* Cs2SrCl4 (space group Pbam): r2SCAN+rVV10 absolute value of eQV_zz/h at the strontium nucleus 35.5 MHz, highest NQR transition frequency for Sr 5.68 MHz
* CaAuAl (space group P4/nmm, #129): DFT (r2SCAN) absolute value of eQV_zz/h at the aluminum nucleus 0.189 MHz, highest NQR transition frequency for Al 0.057 MHz
* SrZr(BO3)2 (space group R-3, #148): DFT (r2SCAN) absolute value of eQV_zz/h at the zirconium nucleus 9.06 MHz, highest NQR transition frequency for Zr 2.72 MHz, B-site Vzz 2.72 ×10²¹ V/m², asymmetry parameter of the electric field gradient at B 0.00, absolute value of eQV_zz/h at the boron nucleus 2.67 MHz, highest NQR transition frequency for B 1.34 MHz
* Ba2LaGaSe5 (space group Cmc21, #36): r2SCAN+rVV10 absolute value of eQV_zz/h at the gallium nucleus 21.9 MHz, highest NQR transition frequency for Ga 11.0 MHz